First-principles data

At the ωB97M-V/SMD//B3LYP-D4 level, the aqueous cleavage of the Si-N bond of Si(OH)3-NHSiH3 (a cluster model of silicon nitride) by H2O2 (keeping its O-O bond) (explicit solvation by 3 further H2O, 1 mol dm⁻³ etchant, by an associative mechanism) (remark: this method missed its lab check) shows a Gibbs free energy of the reactant complex relative to the separated reactants at 25 °C of 18.1 kJ mol⁻¹, a free energy of intermediate 1 (adduct) at 25 °C with respect to the separated reactants of 90.4 kJ mol⁻¹, a second-intermediate free energy referenced to the free reactants (adduct, 25 °C) of 23.3 kJ mol⁻¹, a free energy of the third transition state (Si-N bond breaking) with respect to the isolated reactants at 25 °C of 36.7 kJ mol⁻¹ and a ΔG(separated reactants → product complex) at 25 °C of 3.1 kJ mol⁻¹.